First-principles data

crystal & symmetry & system & functional & remark & result \\
\hline
amorphous In-Ga-O with In:Ga = 1:5 & - & O atom (bonded to 3 Ga; 3.30 Å from the defect) at an O vacancy holding one H (charge +1; as H on metal; the missing O was bonded to 1 In and 2 Ga; nearest metals Ga at 2.0 Å, In at 2.1 Å, Ga at 3.0 Å, Ga at 3.1 Å and Ga at 3.6 Å) & DFT (r2SCAN) & such values missed their lab check; a learned potential made the glass & oxygen-17 quadrupolar coupling C_Q 5.99 MHz; asymmetry parameter of the nuclear quadrupole interaction 0.56 \\
(100) surface of silicon, initially bare with p(2×2) buckled dimers, after addition of 10.2 chlorine atoms per square nanometer & - & one impact of a neutral 25 eV Kr atom, incident along the normal, aimed at a point 0.1 Å from the highest Si atom, on a line that passes 1.85 Å from Cl 1.0 Å above the top and 0.10 Å from Si at the top, slab at 0 K & r²SCAN molecular dynamics & not checked against measurements; one trajectory, not a mean & rotational and vibrational kinetic energy of the SiCl2 ejected from the front (as it comes clear) 0.18 eV \\
BN & F-43m & interstitial Mo, neutral & PBEsol (partly with r²SCAN force constants) + T-matrix and Boltzmann transport & the same calculation in r2SCAN missed its lab check; rough, as it's largely extrapolated to long waves; from a small supercell, whose images affect the defect strongly & lattice thermal conductivity (LTC) with 1 × 10^21 defects/cm^3 at T = 300 K 42.4 W m-1 K-1 \\
intermediate in the gas-phase formation of CuH and Al(CH$_3$)$_2$I from CuI and AlH(CH$_3$)$_2$ via ligand exchange & - & singlet, with both the old and the new bonds & ωB97X-D3(BJ) & - & Cu–I separation for the bond that undergoes scission in the reaction 2.46 Å; Mayer bond order of the reaction's scissile Cu–I bond 0.71; Al–H separation for the bond that undergoes scission in the reaction 1.83 Å; Mayer bond order of the reaction's scissile Al–H bond 0.44; distance between the Cu and H atoms that become bonded in the reaction 1.60 Å; Cu-H MBO (bond formed on reaction) 0.53 \\